DFT results

Compound	Case	Functional	Remark	Result
the gas-phase addition WOF4 + HCl → W(OH)ClF4	-	transition-state theory with Eckart tunneling on r2SCAN-D4//ωB97X-D3(BJ)	not checked against measurements; may be far slower at low pressure	log10 of the rate constant in cm³ molecule⁻¹ s⁻¹ (100 °C, high-pressure limit) -21.5; log10 of the rate constant in cm³ molecule⁻¹ s⁻¹ (200 °C, high-pressure limit) -19.8; log10 of the rate constant in cm³ molecule⁻¹ s⁻¹ (300 °C, high-pressure limit) -18.6; log10 of the rate constant in cm³ molecule⁻¹ s⁻¹ (400 °C, high-pressure limit) -17.7
gas-phase ligand exchange InCp + Al(CH3)3 → In(CH3) + Al(CH3)2Cp	-	transition-state theory with Eckart tunneling on r2SCAN-D4//ωB97X-D3(BJ)	not checked against measurements; a lower saddle may exist	log10 of the rate constant in cm³ molecule⁻¹ s⁻¹ (100 °C, high-pressure limit) -27.7; log10 of the rate constant in cm³ molecule⁻¹ s⁻¹ (200 °C, high-pressure limit) -24.9; log10 of the rate constant in cm³ molecule⁻¹ s⁻¹ (300 °C, high-pressure limit) -23.0; log10 of the rate constant in cm³ molecule⁻¹ s⁻¹ (400 °C, high-pressure limit) -21.6
gas-phase reaction MoCl5 + cyclo[NHSiH2NHSiH2] → Mo(cyclo[NSiH2NHSiH2])Cl4 + HCl	second reactant: a molecular model of a silazane ring of two Si; surface modeled: silicon nitride	transition-state theory with Eckart tunneling on PBE0-D3(BJ)//ωB97X-D3(BJ)	not checked against measurements; a structure keeps a stray imaginary mode	log10 of the rate constant in cm³ molecule⁻¹ s⁻¹ (100 °C, high-pressure limit) -13.4; log10 of the rate constant in cm³ molecule⁻¹ s⁻¹ (200 °C, high-pressure limit) -13.8; log10 of the rate constant in cm³ molecule⁻¹ s⁻¹ (300 °C, high-pressure limit) -14.1; log10 of the rate constant in cm³ molecule⁻¹ s⁻¹ (400 °C, high-pressure limit) -14.2
gas-phase reaction CH3C(O)OH + Si(OCH3)(OSiH3)3 → Si(OH)(OSiH3)3 + CH3OC(CH3)O	second reactant: a molecular model of a methoxy group; surface modeled: silica	transition-state theory with Eckart tunneling on r2SCAN-D4//ωB97X-D3(BJ)	not checked against measurements	log10 of the rate constant in cm³ molecule⁻¹ s⁻¹ (100 °C, high-pressure limit) -46.9; log10 of the rate constant in cm³ molecule⁻¹ s⁻¹ (200 °C, high-pressure limit) -40.4; log10 of the rate constant in cm³ molecule⁻¹ s⁻¹ (300 °C, high-pressure limit) -36.1; log10 of the rate constant in cm³ molecule⁻¹ s⁻¹ (400 °C, high-pressure limit) -33.1
metathesis reaction HfCl$_4$ + Al(C$_2$H$_5$)$_3$ → Hf(C$_2$H$_5$)Cl$_3$ + Al(C$_2$H$_5$)$_2$Cl in the gas phase	-	transition-state theory with Eckart tunneling on ωB97M-V//ωB97X-D3(BJ)	not checked against measurements; a lower saddle may exist; overstated, as the saddle lies below the reactants	log10 of the rate constant in cm³ molecule⁻¹ s⁻¹ (100 °C, high-pressure limit) -13.0; log10 of the rate constant in cm³ molecule⁻¹ s⁻¹ (200 °C, high-pressure limit) -13.5; log10 of the rate constant in cm³ molecule⁻¹ s⁻¹ (300 °C, high-pressure limit) -13.7; log10 of the rate constant in cm³ molecule⁻¹ s⁻¹ (400 °C, high-pressure limit) -13.9
gas-phase reaction Si(OCH3)3(CH2CH2CH3) + Si(CH3)(OSiH3)3 → Si(CH3)(OCH3)2(CH2CH2CH3) + Si(OCH3)(OSiH3)3	second reactant: a molecular model of a methyl; surface modeled: a low-k organosilicate	transition-state theory with Eckart tunneling on PBE0-D3(BJ)//ωB97X-D3(BJ)	not checked against measurements	log10 of the rate constant in cm³ molecule⁻¹ s⁻¹ (100 °C, high-pressure limit) -48.0; log10 of the rate constant in cm³ molecule⁻¹ s⁻¹ (200 °C, high-pressure limit) -41.8; log10 of the rate constant in cm³ molecule⁻¹ s⁻¹ (300 °C, high-pressure limit) -37.7; log10 of the rate constant in cm³ molecule⁻¹ s⁻¹ (400 °C, high-pressure limit) -34.8
the gas-phase ligand exchange Pt(MeCp)(CH3)3 + AlH(CH3)2 → PtH(MeCp)(CH3)2 + Al(CH3)3	-	transition-state theory with Eckart tunneling on PBE0-D3(BJ)//ωB97X-D3(BJ)	not checked against measurements	log10 of the rate constant in cm³ molecule⁻¹ s⁻¹ (100 °C, high-pressure limit) -20.6; log10 of the rate constant in cm³ molecule⁻¹ s⁻¹ (200 °C, high-pressure limit) -19.7; log10 of the rate constant in cm³ molecule⁻¹ s⁻¹ (300 °C, high-pressure limit) -19.1; log10 of the rate constant in cm³ molecule⁻¹ s⁻¹ (400 °C, high-pressure limit) -18.6
gas-phase conversion of TiI4 to TiClI3 via protonolysis by HCl with release of HI	-	transition-state theory with Eckart tunneling on CCSD(T)//ωB97X-D3(BJ)	the same calculation in ωB97M-V missed its lab check on rates; its basis overbinds saddles with such heavy atoms, so the barrier is probably too low	log10 of the rate constant in cm³ molecule⁻¹ s⁻¹ (100 °C, high-pressure limit) -21.0; log10 of the rate constant in cm³ molecule⁻¹ s⁻¹ (200 °C, high-pressure limit) -19.0; log10 of the rate constant in cm³ molecule⁻¹ s⁻¹ (300 °C, high-pressure limit) -17.7; log10 of the rate constant in cm³ molecule⁻¹ s⁻¹ (400 °C, high-pressure limit) -16.8
gas-phase addition of SiH$_4$ to WO$_2$Cl$_2$ to form W(SiH$_3$O)(OH)Cl$_2$	-	transition-state theory with Eckart tunneling on ωB97M-V//ωB97X-D3(BJ)	not checked against measurements; needs a change of spin, so may be far slower; may be far slower at low pressure; a path in another spin may be far faster; strong spin-orbit coupling is left out	log10 of the rate constant in cm³ molecule⁻¹ s⁻¹ (100 °C, singlet path, high-pressure limit) -43.8; log10 of the rate constant in cm³ molecule⁻¹ s⁻¹ (200 °C, singlet path, high-pressure limit) -37.5; log10 of the rate constant in cm³ molecule⁻¹ s⁻¹ (300 °C, singlet path, high-pressure limit) -33.3; log10 of the rate constant in cm³ molecule⁻¹ s⁻¹ (400 °C, singlet path, high-pressure limit) -30.3
gas-phase reaction Hf(CH3)2Cp2 + SiF(OH)(OSiH3)2 → Hf(OSiF(OSiH3)2)(CH3)Cp2 + CH4	second reactant: a molecular model of a silanol beside a fluoride; surface modeled: silica	transition-state theory with Eckart tunneling on PBE0-D3(BJ)//ωB97X-D3(BJ)	not checked against measurements; overstated, as the saddle lies below the reactants	log10 of the rate constant in cm³ molecule⁻¹ s⁻¹ (100 °C, high-pressure limit) -18.8; log10 of the rate constant in cm³ molecule⁻¹ s⁻¹ (200 °C, high-pressure limit) -18.7; log10 of the rate constant in cm³ molecule⁻¹ s⁻¹ (300 °C, high-pressure limit) -18.7; log10 of the rate constant in cm³ molecule⁻¹ s⁻¹ (400 °C, high-pressure limit) -18.6
the gas-phase protolysis Pt(CH2CHCH2)2 + HCl → Pt(CH2CHCH2)Cl + CH3CHCH2	-	transition-state theory with Eckart tunneling on CCSD(T)//ωB97X-D3(BJ)	the same calculation in ωB97M-V missed its lab check on rates; a lower saddle may exist; its basis overbinds saddles with such heavy atoms, so the barrier is probably too low	log10 of the rate constant in cm³ molecule⁻¹ s⁻¹ (100 °C, high-pressure limit) -24.3; log10 of the rate constant in cm³ molecule⁻¹ s⁻¹ (200 °C, high-pressure limit) -21.9; log10 of the rate constant in cm³ molecule⁻¹ s⁻¹ (300 °C, high-pressure limit) -20.3; log10 of the rate constant in cm³ molecule⁻¹ s⁻¹ (400 °C, high-pressure limit) -19.2
vapor-phase SiH$_2$ insertion into a bond of Ti(CH$_3$)Cl$_3$ producing Ti(SiH$_2$Cl)(CH$_3$)Cl$_2$	-	transition-state theory with Eckart tunneling on r2SCAN-D4//ωB97X-D3(BJ)	the same calculation in ωB97M-V missed its lab check on rates; in ωB97M-V at 300 °C it's limited by collisions, so only an upper bound; overstated, as the saddle lies below the reactants; may be far slower at low pressure	log10 of the rate constant in cm³ molecule⁻¹ s⁻¹ (100 °C, high-pressure limit) -9.4; log10 of the rate constant in cm³ molecule⁻¹ s⁻¹ (200 °C, high-pressure limit) -9.3; log10 of the rate constant in cm³ molecule⁻¹ s⁻¹ (300 °C, high-pressure limit) -9.3; log10 of the rate constant in cm³ molecule⁻¹ s⁻¹ (400 °C, high-pressure limit) -9.2
gas-phase abstraction Sc(MeCp)3 + H → Sc(cyclo[C(CH2)CHCHCHCH])(MeCp)2 + H2	-	transition-state theory with Eckart tunneling on PW6B95-D3(BJ)//ωB97X-D3(BJ)	not checked against measurements	log10 of the rate constant in cm³ molecule⁻¹ s⁻¹ (100 °C, high-pressure limit) -12.5; log10 of the rate constant in cm³ molecule⁻¹ s⁻¹ (200 °C, high-pressure limit) -12.2; log10 of the rate constant in cm³ molecule⁻¹ s⁻¹ (300 °C, high-pressure limit) -11.9; log10 of the rate constant in cm³ molecule⁻¹ s⁻¹ (400 °C, high-pressure limit) -11.7
gas-phase reaction HfI4 + SiH(OSiH3)3 → HfHI3 + SiI(OSiH3)3	second reactant: a molecular model of a hydride; surface modeled: silica	transition-state theory with Eckart tunneling on r2SCAN-D4//ωB97X-D3(BJ)	not checked against measurements; another of the model's groups binds in the highest saddle, which may lie too low	log10 of the rate constant in cm³ molecule⁻¹ s⁻¹ (100 °C, high-pressure limit) -26.3; log10 of the rate constant in cm³ molecule⁻¹ s⁻¹ (200 °C, high-pressure limit) -24.2; log10 of the rate constant in cm³ molecule⁻¹ s⁻¹ (300 °C, high-pressure limit) -22.8; log10 of the rate constant in cm³ molecule⁻¹ s⁻¹ (400 °C, high-pressure limit) -21.7
metathesis reaction RhCl(CO)$_2$ + SiH$_2$Cl$_2$ → RhH(CO)$_2$ + SiHCl$_3$ in the gas phase	-	transition-state theory with Eckart tunneling on CCSD(T)//ωB97X-D3(BJ)	not checked against measurements; overstated, as the saddle lies below the reactants; its basis overbinds saddles with such heavy atoms, so the barrier is probably too low	log10 of the rate constant in cm³ molecule⁻¹ s⁻¹ (100 °C, high-pressure limit) -9.7; log10 of the rate constant in cm³ molecule⁻¹ s⁻¹ (200 °C, high-pressure limit) -10.4; log10 of the rate constant in cm³ molecule⁻¹ s⁻¹ (300 °C, high-pressure limit) -11.2; log10 of the rate constant in cm³ molecule⁻¹ s⁻¹ (400 °C, high-pressure limit) -11.7
protolytic elimination of HF from IrF$_6$ + N$_2$H$_4$ to form Ir(NH$_2$NH)F$_5$ in the gas phase	-	transition-state theory with Eckart tunneling on PW6B95-D3(BJ)//ωB97X-D3(BJ)	the same calculation in ωB97M-V missed its lab check on rates; in ωB97M-V at 300 °C it's limited by collisions, so only an upper bound; spin-contaminated; one step's saddle wasn't found in DFT; needs a change of spin, so may be far slower; overstated, as the saddle lies below the reactants; strong spin-orbit coupling is left out	log10 of the rate constant in cm³ molecule⁻¹ s⁻¹ (100 °C, doublet path, high-pressure limit) -9.4; log10 of the rate constant in cm³ molecule⁻¹ s⁻¹ (200 °C, doublet path, high-pressure limit) -9.3; log10 of the rate constant in cm³ molecule⁻¹ s⁻¹ (300 °C, doublet path, high-pressure limit) -9.3; log10 of the rate constant in cm³ molecule⁻¹ s⁻¹ (400 °C, doublet path, high-pressure limit) -9.3